First-principles data

Calculations on Sn2TiVC4 (P3m1) (on the lattice of HfTiSn2C4) with DFT (r2SCAN) yield a mean distance to the closest neighbouring atom of 2.082 angstrom and an average distance from the V site to its 4 nearest neighbors of 2.063 angstrom. Calculations on AlInSe3 (R3c) (on the lattice of InAlS3) with DFT (r2SCAN) yield a mean distance to the closest neighbouring atom of 2.428 angstrom and an average distance from the Se site to its 4 nearest neighbors of 2.538 angstrom. With DFT (r2SCAN), we obtain for Ca4Au2SbP (P2/m) (on the lattice of Ca4Au2AsP) a mean distance to the closest neighbouring atom of 2.920 angstrom and an average distance from the Sb site to its 6 nearest neighbors of 2.995 angstrom. Calculations on TaW3Nb2 (Cmm2) (on the lattice of TaW3Mo2) with DFT (r2SCAN) yield a mean distance to the closest neighbouring atom of 2.715 angstrom and a Nb-site bond distance averaged over the first neighbor shell of 2.904 angstrom. Calculations on AlKRbF5 (Pmmm) (+4.5% shear strain between [010] and [100]) with DFT (r2SCAN) yield a mean distance to the closest neighbouring atom of 2.054 angstrom, a smallest first-neighbour distance of aluminum of 1.788 angstrom and a largest Al–ligand distance in the first coordination shell of 1.860 angstrom. Calculations on TlKO2 (P63/mmc) (on the lattice of KInO2) with DFT (r2SCAN) yield a mean distance to the closest neighbouring atom of 2.365 angstrom and an average distance from the Tl site to its 6 nearest neighbors of 2.274 angstrom. With DFT (r2SCAN), we obtain for orthorhombic nickel monosilicide (Pnma) (+4.5% biaxial strain in the (001) plane, other dimensions held) a mean distance to the closest neighbouring atom of 2.309 angstrom, a smallest first-neighbour distance of silicon of 2.309 angstrom and a largest Si–ligand distance in the first coordination shell of 2.779 angstrom. With DFT (r2SCAN), we obtain for In2S2Te (Immm) (on the lattice of Lu2S2Te) a mean distance to the closest neighbouring atom of 2.714 angstrom and an average distance from the In site to its 6 nearest neighbors of 2.771 angstrom. With DFT (r2SCAN), we obtain for Hf2S (dihafnium sulfide) (P63/mmc) (+2.4% biaxial strain in the (10-10) plane, other dimensions held) a mean distance to the closest neighbouring atom of 2.667 angstrom, a smallest first-neighbour distance of hafnium of 2.667 angstrom and a largest Hf–ligand distance in the first coordination shell of 2.682 angstrom. With r2SCAN+rVV10, we obtain for ordered MoS0.25Te1.75 (P3m1) (-3% uniaxial strain along [0001], other dimensions held) a mean distance to the closest neighbouring atom of 2.668 angstrom, a smallest first-neighbour distance of sulfur of 2.465 angstrom and a largest S–ligand distance in the first coordination shell of 2.465 angstrom. Calculations on HfCdN2 (R-3m) (+1.6% biaxial strain in the (0001) plane, other dimensions held) with DFT (r2SCAN) yield a mean distance to the closest neighbouring atom of 2.300 angstrom, a smallest first-neighbour distance of cadmium of 2.491 angstrom and a largest Cd–ligand distance in the first coordination shell of 2.491 angstrom. With DFT (r2SCAN), we obtain for CoIrGeSi (Pmn21) (on the lattice of IrPdGeSi) a mean distance to the closest neighbouring atom of 2.395 angstrom and an average distance from the Co site to its 10 nearest neighbors of 2.692 angstrom. With DFT (PBEsol), we obtain for In2BNP2 (Cm) (on the lattice of Ga2BNP2) a mean distance to the closest neighbouring atom of 1.822 angstrom and an In-site bond distance averaged over the first neighbor shell of 2.069 angstrom. With DFT (PBEsol), we obtain for Hg2Pb3Se3Te2 (Cm) (on the lattice of Cd3Hg2Se3Te2) a mean distance to the closest neighbouring atom of 2.755 angstrom and an average distance from the Pb site to its 4 nearest neighbors of 2.982 angstrom. Calculations on IrRu3Sc2 (R-3m) (on the lattice of Sc2Fe3Ir) with DFT (PBEsol) yield a mean distance to the closest neighbouring atom of 2.580 angstrom and an average distance from the Ru site to its 6 nearest neighbors of 2.454 angstrom. With DFT (r2SCAN), we obtain for SrAl4O7 (strontium dialuminate) (C2/c) (+2% biaxial strain in the (001) plane, other dimensions held) a mean distance to the closest neighbouring atom of 1.827 angstrom, a smallest first-neighbour distance of strontium of 2.575 angstrom and a largest Sr–ligand distance in the first coordination shell of 2.789 angstrom. With DFT (r2SCAN), we obtain for NiV5 (P2/m) (+1.5% biaxial strain in the (001) plane, other dimensions held) a mean distance to the closest neighbouring atom of 2.521 angstrom, a smallest first-neighbour distance of nickel of 2.521 angstrom and a largest Ni–ligand distance in the first coordination shell of 3.041 angstrom. Calculations on ordered Hf0.5Zr0.5MoSi (Cm) (on the lattice of HfZrTa2Si2) with DFT (r2SCAN) yield a mean distance to the closest neighbouring atom of 2.650 angstrom and an average distance from the Mo site to its 15 nearest neighbors of 3.096 angstrom. With hybrid DFT (HSE06), we obtain for AlN (F-43m) (+1.2% shear strain between [001] and [110]) a mean distance to the closest neighbouring atom of 1.885 angstrom, a smallest first-neighbour distance of nitrogen of 1.885 angstrom and a largest N–ligand distance in the first coordination shell of 1.895 angstrom. Calculations on AgCuTi4 (P4/mmm) (on the lattice of Ti4AuAg) with DFT (PBEsol) yield a mean distance to the closest neighbouring atom of 2.790 angstrom and an average distance from the Cu site to its 12 nearest neighbors of 2.796 angstrom. With DFT (r2SCAN), we obtain for NbHfC2 (R-3m) (+3% biaxial strain in the (11-20) plane, other dimensions held) a mean distance to the closest neighbouring atom of 2.300 angstrom, a smallest first-neighbour distance of carbon of 2.289 angstrom and a largest C–ligand distance in the first coordination shell of 2.366 angstrom. With DFT (r2SCAN), we obtain for TlSe-type In0.5Ga0.5Te (I4/mcm) (+2% biaxial strain in the (110) plane, other dimensions held) a mean distance to the closest neighbouring atom of 2.862 angstrom, a smallest first-neighbour distance of indium of 3.460 angstrom and a largest In–ligand distance in the first coordination shell of 3.670 angstrom. With DFT (r2SCAN), we obtain for NiZr3O (Cmcm) (+1.5% biaxial strain in the (010) plane, other dimensions held) a mean distance to the closest neighbouring atom of 2.388 angstrom, a smallest first-neighbour distance of oxygen of 2.306 angstrom and a largest O–ligand distance in the first coordination shell of 2.346 angstrom. Calculations on SrPb5Te6 (C2/m) (+4.5% biaxial strain in the (010) plane, other dimensions held) with DFT (r2SCAN) yield a mean distance to the closest neighbouring atom of 3.297 angstrom, a smallest first-neighbour distance of strontium of 3.406 angstrom and a largest Sr–ligand distance in the first coordination shell of 3.467 angstrom.